crystal, theory, interfacial work of separation [J m⁻²], shortest nearest-neighbor distance across the interface [Å], contact potential difference Φ(ZrC) − Φ(SrNb4O6) [eV]
ZrC(100) (Fm-3m)/SrNb4O6(001) (P4/mmm) interface, r2SCAN+rVV10, 1.20, 2.60, 2.26